{"formula": "polar orthorhombic ZrO₂ whose cation sites are 3.12% La and 3.12% Ga, with 1.56% of the O sites vacant to compensate", "case": "zero external stress, one special quasi-random Zr₃₀LaGaO₆₃ cell, domain-wall-free switching with interchange of the spacer and polar layers", "xc": "r2SCAN+rVV10", "remark": "not checked against measurements", "ΔEsw (switching barrier) [meV per formula unit]": 33.5, "relative energy of the reversed state (initial state = 0, dopants not redistributed) [meV per formula unit]": 18.1, "c-axis spontaneous polarization, half the polarization change on switching [μC/cm2]": 47.5}
{"formula": "polar orthorhombic (Pca21) ZrO₂ with Gd on 6.25% of the cation sites and compensating vacancies on 1.56% of the O sites", "case": "(001) film, biaxial strain ε = 0%, one Zr₃₀Gd₂O₆₃ quasirandom cell, lowest-lying unconstrained +P to −P path found, 32 f.u.", "xc": "PBEsol", "remark": "not checked against measurements", "ΔEsw (switching barrier) [meV per formula unit]": 19.0}
{"formula": "polar orthorhombic (Pca21) ZrO₂ with Ti on 6.25% of the cation sites", "case": "(001) epitaxial film, biaxial strain of -3%, alloy modelled by one Zr₃₀Ti₂O₆₄ SQS, spatially uniform switching by oxygen transit through the metal planes, via Pbcm", "xc": "PBEsol", "remark": "not checked against measurements", "ΔEsw (switching barrier) [meV per formula unit]": 82.5, "relative energy of the reversed state (initial state = 0, dopants not redistributed) [meV per formula unit]": 0.2, "c-axis spontaneous polarization, half the polarization change on switching [μC/cm2]": 63.3}
{"formula": "polar orthorhombic (Pca21) ZrO₂ with Sn on 18.8% of the cation sites", "case": "zero pressure, single Zr₂₆Sn₆O₆₄ SQS realization, uniform (no nucleation or domain walls) switching via Pbcm with through-plane O displacement past the cations", "xc": "r2SCAN+rVV10", "remark": "not checked against measurements", "ΔEsw (switching barrier) [meV per formula unit]": 131.5, "relative energy of the reversed state (initial state = 0, dopants not redistributed) [meV per formula unit]": 1.5, "c-axis spontaneous polarization, half the polarization change on switching [μC/cm2]": 75.0}
{"formula": "polar orthorhombic (Pca21) Hf₀.₅Zr₀.₅O₂ with Mn on 3.12% of the cation sites and compensating vacancies on 1.56% of the O sites", "case": "zero pressure, single Zr₁₆Hf₁₅MnO₆₃ SQS realization, uniform (no nucleation or domain walls) switching via Pbcm with through-plane O displacement past the cations", "xc": "r²SCAN", "remark": "not checked against measurements", "ΔEsw (switching barrier) [meV per formula unit]": 156.3, "relative energy of the reversed state (initial state = 0, dopants not redistributed) [meV per formula unit]": 0.7, "c-axis spontaneous polarization, half the polarization change on switching [μC/cm2]": 67.2}
{"formula": "polar orthorhombic (Pca21) HfO₂ with Ca on 3.12% of the cation sites and compensating vacancies on 1.56% of the O sites", "case": "(001) epitaxial film, biaxial strain of +2%, alloy modelled by one Hf₃₁CaO₆₃ SQS, spatially uniform switching by oxygen transit through the metal planes, via Pbcm", "xc": "LDA", "remark": "not checked against measurements", "ΔEsw (switching barrier) [meV per formula unit]": 157.5, "relative energy of the reversed state (initial state = 0, dopants not redistributed) [meV per formula unit]": -0.1, "c-axis spontaneous polarization, half the polarization change on switching [μC/cm2]": 67.0}
{"formula": "polar orthorhombic HfO₂ whose cation sites are 6.25% La and 6.25% Gd, with 3.12% of the O sites vacant to compensate", "case": "fully relaxed, one Hf₂₈La₂Gd₂O₆₂ SQS, uniform switching through the tetragonal P4_2/nmc structure", "xc": "HSE06 on r2SCAN+rVV10 geometries", "remark": "not checked against measurements; includes an atom's hop to another site", "ΔEsw (switching barrier) [meV per formula unit]": 27.4}
{"formula": "HfO₂ in the polar orthorhombic Pca2_1 phase", "case": "(111) film, ε_biax = +2%, homogeneous ferroelectric switching, oxygen-crossing path, Pbcm intermediate structure", "xc": "PBEsol", "remark": "not checked against measurements", "ΔEsw (switching barrier) [meV per formula unit]": 185.4, "c-axis spontaneous polarization, half the polarization change on switching [μC/cm2]": 70.9}
{"formula": "polar orthorhombic (Pca21) HfO2 with La on 3.12% of the cation sites and Ta on 3.12% of the cation sites", "case": "stress-free, one quasi-random Hf30LaTaO64 cell, uniform polarization reversal with the polar and spacer layers swapping roles", "xc": "r²SCAN", "remark": "not checked against measurements; another path to the same state is lower", "ΔEsw (switching barrier) [meV per formula unit]": 52.8}
{"formula": "polar orthorhombic (Pca21) HfO₂ with Be on 6.25% of the cation sites and compensating vacancies on 3.12% of the O sites", "case": "no applied stress, one quasirandom Hf₃₀Be₂O₆₂ supercell, lowest-energy route found for polarity inversion of 32 f.u., path unconstrained", "xc": "PBEsol", "remark": "not checked against measurements", "ΔEsw (switching barrier) [meV per formula unit]": 39.2}
{"formula": "polar orthorhombic (Pca21) HfO₂ with Ca on 6.25% of the cation sites and compensating vacancies on 3.12% of the O sites", "case": "fully relaxed, one Hf₃₀Ca₂O₆₂ SQS, uniform switching through the tetragonal P4_2/nmc structure", "xc": "r²SCAN", "remark": "not checked against measurements; the tetragonal structure is distorted", "ΔEsw (switching barrier) [meV per formula unit]": 56.0, "relative energy of the reversed state (initial state = 0, dopants not redistributed) [meV per formula unit]": 40.1, "c-axis spontaneous polarization, half the polarization change on switching [μC/cm2]": 43.3}
{"formula": "polar orthorhombic (Pca21) HfO2 with In on 3.12% of the cation sites and Nb on 3.12% of the cation sites", "case": "stress-free, one quasi-random Hf30InNbO64 cell, uniform polarization reversal with oxygen crossing the cation planes, through Pbcm", "xc": "LDA", "remark": "not checked against measurements", "ΔEsw (switching barrier) [meV per formula unit]": 159.4, "relative energy of the reversed state (initial state = 0, dopants not redistributed) [meV per formula unit]": 0.0, "c-axis spontaneous polarization, half the polarization change on switching [μC/cm2]": 67.4}
{"formula": "wurtzite AlN with B on 25% of the cation sites", "case": "stress-free, one quasi-random Al36B12N48 cell, lowest unconstrained path found for polarization reversal in 48 formula units", "xc": "r2SCAN+rVV10", "remark": "not checked against measurements", "ΔEsw (switching barrier) [meV per formula unit]": 64.2}
{"formula": "wurtzite Al₀.₆₇Sc₀.₃₃N alloyed with Ga at 8.33% of the cation sites", "case": "(0001) film, biaxial strain ε = -2%, one Al₂₈Sc₁₆Ga₄N₄₈ quasirandom cell, lowest-lying unconstrained +P to −P path found, 48 f.u.", "xc": "r²SCAN", "remark": "not checked against measurements", "ΔEsw (switching barrier) [meV per formula unit]": 71.9}
{"formula": "polar orthorhombic (Pca21) Hf₀.₅Zr₀.₅O₂ with Ca on 3.12% of the cation sites and compensating vacancies on 1.56% of the O sites", "case": "(001) film, biaxial strain ε = +2%, one Zr₁₆Hf₁₅CaO₆₃ quasirandom cell, lowest-lying unconstrained +P to −P path found, 32 f.u.", "xc": "r2SCAN+rVV10", "remark": "not checked against measurements; the path passes a structure below both polar states; its saddle is one of uniform reversal", "ΔEsw (switching barrier) [meV per formula unit]": 15.7}
{"formula": "wz-AlN:Ca,Ta with 25% Ca and 12.5% Ta as percentages of all cation sites", "case": "no applied stress, one quasirandom Al₃₀Ca₁₂Ta₆N₄₈ supercell, lowest-energy route found for polarity inversion of 48 f.u., path unconstrained", "xc": "r²SCAN", "remark": "not checked against measurements", "ΔEsw (switching barrier) [meV per formula unit]": 49.3}